Simulation summary

Within r²SCAN, O on N's site next to interstitial H in BN (space group F-43m) (charge 0, C3v symmetry) is found to have a H–B bond length at the defect of 1.116 Å, a mean separation of the defect's oxygen atom from 3 neighbouring boron atoms of 1.548 Å and a net integrated spin magnetization of 0 μB.